Computed values

crystal  symmetry  method  result
La5SnSi2O  I4/mcm  r2SCAN  heat of formation -1.36 eV per atom
ReCu₂Cl₆  #163  HSE06  calculated band gap 2.32 eV
Ti₂C  #224  r2SCAN  compression modulus 135 GPa
Sc₂CuTeO₆  #136  r2SCAN+rVV10  net magnetic moment μ 0.00 Bohr magnetons per atom
MnIr2  P-3m1  r2SCAN  crystal density 17.51 g/cm3; signed distance to the hull of all other phases (positive above) 71 meV/atom; cohesive energy per atom 6.08 eV per atom; density of states at the Fermi level 0.77 per eV per atom
Al₂CO₅  #3  r2SCAN+rVV10  V/N 10.4 Å³/atom
MnZrP₂S  #65  r2SCAN+rVV10  net magnetic moment μ 0.00 Bohr magnetons per atom
HfZn₂GeO₆  #14  HSE06  heat of formation -2.22 eV per atom